RuSbS (P21/c): theory against experiment

Density. Measurements give 7.76 g/cm³ (arsenopyrite type, 298 K, X-ray density). Calculations give 7.7 g/cm³ with r²SCAN+rVV10, 7.51 g/cm³ with DFT-PBE, 7.8 g/cm³ with DFT-HSE06, 7.63 g/cm³ with DFT-r2SCAN and 7.815 g/cm³ with DFT-PBEsol.